Simulation summary

Crystal  Symmetry  System  Functional  Remark  Result
(010)-oriented ordered In0.2Ga0.4Al0.4Sb surface  Cm  6.6 Å thin film  optPBE-vdW  -  calculated direct band gap 0.505 eV
Sc2RuBi  P4/mmm  -  r²SCAN+rVV10  -  electronic density of states near the Fermi level (within about 0.4 eV) 0.341 states/eV per atom
(10-10)-oriented YScPt surface  P-62m  18.3 Å thin film  HSE06  doubtful: it includes the strain energy of another functional's geometry  specific surface energy 1.29 J/m²
SnZrCl6  R-3  neutral Zr vacancy, 32-atom cell, from the pure elements  PBEsol  -  formation energy 8.47 eV